Compound, Case, Theory, Remark, Result
amorphous InGaZnO4 with a low mass density of 5.24 g cm⁻³, "In atom (bonded to 5 O; 3.52 Å from the defect) at an O vacancy (charge +2; the missing O was bonded to 1 Ga and 3 Zn; nearest metals Zn at 1.8 Å, Ga at 2.0 Å, Zn at 2.8 Å, Zn at 2.8 Å and In at 3.5 Å)", HSE06 on r²SCAN geometries, "such values missed their lab check, which had only other elements; a learned potential made the glass; includes a lasting rearrangement of the glass", quadrupole coupling C_Q of ¹¹⁵In 250 MHz
In2O3 (amorphous), "In atom (bonded to 5 O; 3.51 Å from the defect) at interstitial H (charge -1; as H on metal; nearest metals In at 1.8 Å, In at 2.2 Å, In at 2.8 Å, In at 3.4 Å and In at 3.5 Å)", r2SCAN, "such values missed their lab check, which had only other elements; a learned potential made the glass; usually not the lowest form at this charge; the sign means little, as η is near 1", quadrupole coupling C_Q of ¹¹⁵In 306 MHz; field-gradient asymmetry η 0.96